[r2SCAN] Ga5AlN2P4 in P3m1, +1.6% biaxial strain in the (11-20) plane: V/N = 17.6 A^3/atom
[MACE-MPA-0 (machine-learned potential)] Ge4TeSe7 in P3m1: V/N = 24.9 A^3/atom
[MACE-MPA-0 (machine-learned potential)] Ta2CoAl3 in R-3m: V/N = 14.8 A^3/atom
[r2SCAN] ZrNiAgAl in P-6m2: V/N = 16.5 A^3/atom